First-principles data

ScZn11Al (#12)
functional: r2SCAN
elastic constant (C11): 143 GPa
elastic constant (C12): 59.5 GPa
elastic constant (C13): 64.3 GPa
elastic constant (C22): 169 GPa
elastic constant (C23): 69.4 GPa
elastic constant (C33): 168 GPa